thermal atomic layer deposition of molybdenum on Mo(110) from alternating pulses of CpMo(CO)3H and CH3CH(CH3)OH, doses: 10 Pa for 2 s then 100 Pa for 10 s, with 5 s purges
functional: a mean-field microkinetic model on optB88-vdW//rev-vdW-DF2 (worse than guessing on published processes)
remark: this model missed its lab check; the model has no sink for the precursor's carbon, so any that stays limits growth; no growth of Mo, with solid C favoured; that may be false, as this functional puts deposition too far uphill
net Mo growth per cycle (100 °C): 0.00 atoms/nm²
net Mo growth per cycle (200 °C): 0.00 atoms/nm²
net Mo growth per cycle (300 °C): 0.00 atoms/nm²
net Mo growth per cycle (400 °C): 0.00 atoms/nm²